Computed values

Q: What does LDA (VWN) give for 1T-TiSe2 [P-3m1]?
A: The density of states within about 0.2 eV of the Fermi level is 0.326 states/eV per atom and the mean Fermi velocity is 4.253 10⁵ m/s.

Q: What does GGA-PBE give for HfNiAl2 [I4/mmm] (at 4.5 GPa)?
A: The density of states within about 0.2 eV of the Fermi level is 0.627 states/eV per atom.

Q: What does r²SCAN give for MgCdZn2O4 [P4mm]?
A: The density of states within about 0.2 eV of the Fermi level is 0.056 states/eV per atom.

Task: estimate the rev-vdW-DF2 result for AuCu3Sn4 [C2/m].
Answer: density of states within about 0.2 eV of the Fermi level 0.315 states/eV per atom

Task: estimate the r²SCAN result for Ag2PdSn [Pm].
Answer: density of states within about 0.2 eV of the Fermi level 0.350 states/eV per atom

Q: What does GGA-PBE give for Ni4GeSi3 [Pm]?
A: The density of states within about 0.2 eV of the Fermi level is 0.277 states/eV per atom.

Q: What does GGA-PBEsol give for Sn5Si2C3 [Cm] (remark: doubtful)?
A: The density of states within about 0.2 eV of the Fermi level is 0.362 states/eV per atom.

Q: What does DFT-LDA give for hcp Ag?
A: The density of states within about 0.2 eV of the Fermi level is 0.275 states/eV per atom, the shear modulus (Hill average) is 39.25 GPa, the Young's modulus (Hill average) is 107.3 GPa, the elastic constant C11 is 200.8 GPa, the elastic constant C12 is 122.0 GPa and the elastic constant C13 is 88.72 GPa.
When Ag (Fm-3m) is measured, the shear modulus is 30 GPa (bulk). When Ag (fcc, Fm-3m) is measured, the Young's modulus is 80 GPa (293 K).

Task: estimate the GGA-PBE result for antiperovskite Sc3InN [Pm-3m] (+1% biaxial strain in the (001) plane).
Answer: density of states within about 0.2 eV of the Fermi level 0.506 states/eV per atom, energy relative to the unstrained cell 2.561 meV/atom and mean in-plane stress, positive in tension 2.241 GPa

Q: What does DFT-LDA give for Si5C3 [Cm] (shear strain of +2.25% between the [001] and [010] directions)?
A: The density of states within about 0.2 eV of the Fermi level is 0.108 states/eV per atom.

Q: What does optB88-vdW give for PtGe2Se3 [Immm]?
A: The density of states within about 0.2 eV of the Fermi level is 0.368 states/eV per atom.

Task: estimate the GGA-PBE result for Nb2VRe [P2/m] (+1% axial strain in the [010] direction).
Answer: density of states within about 0.2 eV of the Fermi level 0.738 states/eV per atom and mean Fermi velocity 5.137 10⁵ m/s

Task: estimate the DFT-LDA result for NbNi4 [I4/m].
Answer: density of states within about 0.2 eV of the Fermi level 1.091 states/eV per atom

Task: estimate the PW91 result for Ni2WSn [Fm-3m].
Answer: density of states within about 0.2 eV of the Fermi level 1.104 states/eV per atom and mean Fermi velocity 2.740 10⁵ m/s

Q: What does LAK give for Nb6CdIn [Pm-3]?
A: The density of states within about 0.2 eV of the Fermi level is 1.256 states/eV per atom.

Q: What does GGA-PBE give for B1 ZrN?
A: The density of states within about 0.2 eV of the Fermi level is 0.342 states/eV per atom and the energy relative to the P63/mmc structure is -46.38 meV/atom.

Task: estimate the optB88-vdW result for Sc4IrCuZn2 [R-3m].
Answer: density of states within about 0.2 eV of the Fermi level 0.575 states/eV per atom

Task: estimate the revTPSS result for W3GeSi5 [Cm] (+1.5% uniaxial strain along [010]) (remark: doubtful).
Answer: density of states within about 0.2 eV of the Fermi level 0.091 states/eV per atom

Q: What does DFT-LDA give for Pd2FeCo [Pmm2] (fixed Mn2FeCo cell)?
A: The density of states within about 0.2 eV of the Fermi level is 0.893 states/eV per atom, the mean Fermi velocity is 2.974 10⁵ m/s, the spin polarisation near the Fermi level is -19.14 % and the largest spin moment on one atom is 2.412 μB.

Task: estimate the GGA-PBE result for Cu2AlSn [P-6m2] (remark: doubtful).
Answer: density of states within about 0.2 eV of the Fermi level 0.298 states/eV per atom

Q: What does GGA-PBE give for AlSbP2F2 [P2/m]?
A: The density of states within about 0.2 eV of the Fermi level is 0.299 states/eV per atom.

Q: What does RPBE give for In2AlNAs2 [Imm2]?
A: The density of states within about 0.2 eV of the Fermi level is 0.082 states/eV per atom.

Q: What does DFT-LDA give for IrRhAl2 [P4/mmm]?
A: The density of states within about 0.2 eV of the Fermi level is 0.291 states/eV per atom and the mean Fermi velocity is 4.596 10⁵ m/s.

Q: What does GGA-PBEsol give for HgGeO3 [R32] ((0001)-plane biaxial strain: -3%, cell clamped out of plane) (remark: doubtful)?
A: The density of states within about 0.2 eV of the Fermi level is 0.024 states/eV per atom.